crystal  symmetry  case  functional  remark  result  observed
TaNbC2  C2/m  -  PET-OMAD-S (machine-learned potential)  -  compression modulus 292 GPa  -
zirconium disulfide (ZrS<sub>2</sub>)  P2<sub>1</sub>/c, no. 14  (001) surface, slab thickness = 6.2 Å  r2SCAN meta-GGA  -  calculated band-gap energy 1.50 eV  bulk ZrS2 (P-3m1): band gap = 1.82 eV
Fe<sub>2</sub>Co<sub>2</sub>PtNi  P4/mmm, no. 123  -  GGA-PBE  -  a 2.883 Å; lattice parameter c 8.801 Å; density ρ 10.98 g/cm³; average distance from each atom to its closest neighbor 2.457 Å; separation of the closest pair of atoms 2.397 Å  -
Ga<sub>2</sub>SeS  R3m, no. 160  atomically thin sheet, number of layers: 2  HSE06@PBE  doubtful  IP 6.40 eV  -
Zn<sub>2</sub>BVAs<sub>4</sub>  I-4, no. 82  -  PW91  -  calculated band-gap energy 0.00 eV  -
Ni2AsSb  P-6m2  (11-20) surface, 9.4 Å film  MACE-MPA-0 (machine-learned potential)  -  surface energy per unit area 0.87 J/m2  -
Cs<sub>4</sub>Tl<sub>3</sub>InI<sub>8</sub>  P-3m1, no. 164  -  GGA-PBE  -  E<sub>form</sub> -1.17 eV/atom  -
HfZrS4  P21/m  (010) surface, 5.6 Å film  GGA-PBEsol  -  electron affinity 4.32 eV  -
wurtzite mercury sulfide(10-10) surface  -  slab thickness = 14.7 Å  PBE+rVV10L  -  IP 5.60 eV  HgS (phase not stated): ionisation energy = 5.9 eV (photoelectric threshold)
nickel disilicide (NiSi<sub>2</sub>)  Fm-3m, no. 225  (111) surface, slab thickness = 9.3 Å  GGA-PBEsol  -  average distance from each atom to its closest neighbor 2.311 Å; vertical distance between the film's topmost and bottommost nuclei 7.562 Å; separation of the closest pair of atoms 2.299 Å  -
In<sub>2</sub>GaAlAs<sub>4</sub>  I-4, no. 82  Be<sub>Al</sub>, sublattice concentration 1/4  GGA-PBEsol  doubtful  substitutional energy 1.03 eV  -
TiMoW2Ge8  Pm  -  GGA-PBEsol  -  average bond length from Mo to its 9 closest atoms 2.668 Å; average bond length from W to its 9 closest atoms 2.674 Å  -
lead fluoride (PbF<sub>2</sub>)  R-3m, no. 166  S<sub>F</sub>, -3% (111) epitaxial strain, dopant fraction 1/16  DFT-LDA  -  net magnetic moment of the simulation cell (spin only) 1 μB; largest single-site spin moment (m<sub>max</sub>) 0.477 μB  -
Fe<sub>2</sub>CoPd(110) surface  P4/mmm, no. 123  slab thickness = 3.8 Å  GGA-PBE  -  E<sub>vac</sub> − E<sub>F</sub> 4.35 eV  -
AuAg(10-10) surface  R-3m, no. 166  slab thickness = 6.8 Å  GGA-PBE  -  density of states within about 0.2 eV of the Fermi energy 0.334 states/eV per atom  -
CdZnCl<sub>4</sub>  C2/m, no. 12  -  PET-OMAD-S+D3(BJ) (machine-learned potential)  -  min. optical phonon freq. at Γ (imag. as negative) 58.22 1/cm  -
Li<sub>3</sub>Cd(110) surface  Fm-3m, no. 225  slab thickness = 9.3 Å  GGA-PBEsol  -  vertical distance between the film's topmost and bottommost nuclei 7.432 Å; separation of the closest pair of atoms 2.772 Å  -
CrPt<sub>3</sub>Se<sub>8</sub>  P2/m, no. 10  -  rev-vdW-DF2  -  net magnetization 0.22 Bohr magnetons per atom  -
Mg<sub>2</sub>Cd<sub>3</sub>Te<sub>5</sub>(11-20) surface  R3m, no. 160  slab thickness = 9.2 Å  SevenNet-0 (machine-learned potential)  -  surface energy per unit area 0.22 J/m2  -
NaCl-type hafnium carbide  -  -  rev-vdW-DF2  -  density of states within about 0.2 eV of the Fermi energy 0.141 states/eV per atom  -
Zr<sub>3</sub>Ti<sub>4</sub>NbN<sub>8</sub>  Pm, no. 6  S<sub>N</sub> (site 3 of 8), 12.5% S doping  vdW-DF-C09  -  density of states within about 0.4 eV of the Fermi energy 0.368 states/eV per atom  -
Mg3ICl5  P31m  sheet, 2 layers  r2SCAN+rVV10  -  cleavage energy E<sub>cl</sub> 0.15 J/m2  -
MgZnO2  P3m1  (11-20) surface, 6.6 Å film  GGA-PBE  -  electron affinity 3.67 eV  -
NiAs-type SnCu  -  Zn<sub>Cu</sub>, sublattice concentration 1/16  r2SCAN meta-GGA  doubtful: it includes the strain energy of another functional's geometry  substitutional energy 0.25 eV  -
MnSi<sub>2</sub>O<sub>5</sub>  C2/c, no. 15  Ga<sub>Si</sub> (4-fold site), sublattice concentration 1/8  GGA-PBEsol  -  net magnetic moment of the simulation cell (spin only) 19 μB; largest single-site spin moment (m<sub>max</sub>) 3.885 μB  -
Fe<sub>5</sub>Ni(010) surface  Cmmm, no. 65  slab thickness = 7.8 Å  AM05  -  E<sub>vac</sub> − E<sub>F</sub> 4.58 eV  -
Pt2Mo-type VNi<sub>2</sub>(001) surface  -  slab thickness = 7.5 Å  GGA-PBEsol  -  density of states within about 0.2 eV of the Fermi energy 1.422 states/eV per atom  -
Si<sub>6</sub>CSnGe<sub>4</sub>  Cm, no. 8  -  SevenNet-0 (machine-learned potential)  -  isotropic shear modulus μ (Hill approximation) 25.24 GPa; Hill Young's modulus E<sub>H</sub> 67.59 GPa; maximum zone-centre phonon frequency ω<sub>max</sub> of the modelled cell 614.5 1/cm  -
Ag<sub>2</sub>TaNbO<sub>6</sub>  R-3, no. 148  -  MACE-MPA-0 (machine-learned potential)  -  E<sub>form</sub> -2.04 eV/atom  -
Mg2PCl  P-6m2  (11-20) surface, 6.7 Å film  PBE0@PBE  -  calculated minimum direct band gap 3.283 eV  -
HfVTe<sub>4</sub>  P2/m, no. 10  -  PBE+D3(BJ)  -  net magnetization 0.23 Bohr magnetons per atom  -
fluorite-type cobalt disilicide(111) surface  Fm-3m, no. 225  slab thickness = 12.2 Å  DFT-LDA  -  average distance from each atom to its closest neighbor 2.271 Å; vertical distance between the film's topmost and bottommost nuclei 10.42 Å; separation of the closest pair of atoms 2.256 Å  -